Simulation summary

| Compound | System | Functional | Remark | Result |
|---|---|---|---|---|
| Ga_As near the Al2O3/cation-terminated In0.5Ga0.5As(001) interface | IF 1, upper cation-terminated (001) In0.5Ga0.5As face against Al2O3, depth 8.0 Å in In0.5Ga0.5As, NN: 2 Ga, 2 In | HSE06 | one site in one model; one charge is only metastable; this method missed its lab check | position of the vertical -1 → -2 level above the top of the valence band of In0.5Ga0.5As 1.03 eV; reorganization energy in the final charge state, q = -1 → -2 0.25 eV; position of the vertical -2 → -1 level above the top of the valence band of In0.5Ga0.5As 0.55 eV; reorganization energy in the final charge state, q = -2 → -1 0.23 eV; mass-weighted structural difference between the equilibrium geometries in charge states -1 and -2 3.9 amu^½ Å |
| near-interface V_As in a pseudomorphic In0.5Ga0.5As/InP(001) heterostructure | 0.8 Å into In0.5Ga0.5As from interface no. 1, site having 1 Ga and 3 In atoms as bonding partners | HSE06 | one site in one model; one charge is only metastable; this method missed its lab check; includes rebonding | position of the vertical 0 → -1 level above the top of the valence band of In0.5Ga0.5As 1.11 eV; reorganization energy in the final charge state, q = 0 → -1 0.55 eV; position of the vertical -1 → 0 level above the top of the valence band of In0.5Ga0.5As 0.07 eV; reorganization energy in the final charge state, q = -1 → 0 0.50 eV; mass-weighted structural difference between the equilibrium geometries in charge states 0 and -1 12.3 amu^½ Å |